First-principles data

[transition-state theory on rev-vdW-DF2//r2SCAN+rVV10] amorphous Si3N4 with 4.3 NH2 and 4.3 NH per nm², N,N-dimethylaniline adsorbed, 1.16 nm² cell, gas at 10 Pa (remark: not checked against measurements; one patch of a glass that a learned potential made; the reference surface relaxed to a lower form; the slab has a lower form): log10 of the equilibrium fractional coverage by the intact molecule, ignoring reactions (250 °C) = -7.4
[r2SCAN+rVV10 with HSE06 band edges] tungstenite (tungsten(IV) sulfide) in P6₃/mmc, Cr_{W} defect (remark: less sure for a partly filled d or f shell; this method missed its lab check): transition level above valence band (0/-1) = 1.15 eV, transition level below conduction band (0/-1) = 0.43 eV
[r2SCAN with HSE06 band edges] MgO in Fm-3m, interstitial Zn, with the pure elements as reservoirs (remark: a lower state may be missing; not checked against measurements): formation energy with Fermi level in mid gap = 7.11 eV, most stable charge with Fermi level in mid gap = 2 e
[DD-r2SCAN] β-Ga2O3 in C2/m, interstitial Ga, net spin 1 μB at charge +2 and 0 μB at charge +1 (remark: one charge is never the lowest (negative U)): transition level above valence band (+2/+1) = 4.34 eV, transition level below conduction band (+2/+1) = 1.20 eV